Te on the Br site in B2 KBr (substitution level 1/16) was studied in DFT (PBEsol), where its substitution energy E<sub>sub</sub> equals 3.36 eV.
Within PET-OMat-S (machine-learned potential), Ge on the P site (site 3 of 4) in ordered InP<sub>0.8</sub>As<sub>0.2</sub> (space group #8) (substitution level 1/12) is found to have a substitution energy E<sub>sub</sub> of 1.24 eV.
Hg on the Ga site in ordered Sc<sub>0.75</sub>Ga<sub>0.25</sub>N (space group #166) (substitution level 1/4) was studied in DFT (PBE), where its substitution energy E<sub>sub</sub> equals 4.49 eV.
In on the Mg site (4-fold site) in Mg<sub>2</sub>Hf<sub>3</sub>O<sub>8</sub> (space group #186) (substitution level 1/4) was studied in r2SCAN meta-GGA (remark: doubtful), where its substitution energy E<sub>sub</sub> equals 4.51 eV.
Si on the As site in CdGePAs (space group #160) (substitution level 1/7) was studied in DFT-LDA (remark: doubtful: it includes the strain energy of another functional's geometry), where its substitution energy E<sub>sub</sub> equals 0.87 eV.
Within DFT (PBEsol), Hg substituting for Al in Ni4AlAs3 (space group P-6m2) (1 in 4) is found to have a substitution energy E<sub>sub</sub> of 1.62 eV.
Within PBE+D3(BJ), C on the N site in gamma-Ge<sub>3</sub>N<sub>4</sub> (space group #227) (substitution level 1/16) (remark: doubtful: it includes the strain energy of another functional's geometry) is found to have a substitution energy E<sub>sub</sub> of 3.19 eV.
Cadmium incorporated on the lithium sublattice (CdLi) in trigonal rubidium lithium hydride (RbLi2H3) (space group P-3m1, No. 164) (1 in 8) was studied in DFT (PBE), where its substitution energy E<sub>sub</sub> equals 1.83 eV.
Within DFT (PBE), Sb on the Si site in thortveitite (Sc<sub>2</sub>Si<sub>2</sub>O<sub>7</sub>) (substitution level 1/6) (remark: doubtful) is found to have a substitution energy E<sub>sub</sub> of 6.96 eV.
Se substituting for C in TiTaCN (space group R3m) (1 in 7) was studied in SevenNet-0 (machine-learned potential), where its substitution energy E<sub>sub</sub> equals 2.02 eV.
Ga on the Al site in Ti<sub>4</sub>AlC<sub>2</sub>As (space group #187) (substitution level 1/4) was studied in DFT (PBEsol), where its substitution energy E<sub>sub</sub> equals -0.24 eV.
Within SevenNet-l3i5 (machine-learned potential), In on the Cd site in ordered Cd<sub>0.5</sub>Mg<sub>0.5</sub>S (space group #156) (substitution level 1/9) is found to have a substitution energy E<sub>sub</sub> of 0.25 eV.
Within DFT (PBEsol), Zn substituting for In (site 3 of 3) in In3GaAl2N6 (space group P3m1) (1 in 9) is found to have a substitution energy E<sub>sub</sub> of 0.55 eV.
Cd on the Ga site (site 2 of 3) in Ga<sub>3</sub>AsP<sub>2</sub> (space group #4) (substitution level 1/12) was studied in DFT (PBEsol), where its substitution energy E<sub>sub</sub> equals 1.31 eV.
Within SevenNet-0 (machine-learned potential), F on the O site (next to 2 Hf and 1 Ti) in ordered Hf<sub>0.5</sub>Ti<sub>0.5</sub>O<sub>2</sub> (space group #119) (substitution level 1/20) is found to have a substitution energy E<sub>sub</sub> of -0.07 eV.
Sb substituting for Ge in Ge2SiN4 (space group I-42d) (1 in 8) was studied in DFT (PBEsol), where its substitution energy E<sub>sub</sub> equals 3.42 eV.